| Compound | System | Method | Remark | Si-29 contact hyperfine constant [MHz] | Silicon-29 dipolar hyperfine coupling constant (A∥ − A_iso)/2 [MHz] |
|---|---|---|---|---|---|
| beta-silicon carbide | manganese atom occupying a silicon lattice site, 3C polytype, charge -1, spin 2, about Cs symmetry, nucleus: Si with 4 C at 1.82 to 1.89 Å, 3.11 Å from the atom with the most spin, mean of 2 alike | PBEsol on HSE06 geometries | the isotropic part lacks core polarization | -6.29 | -0.43 |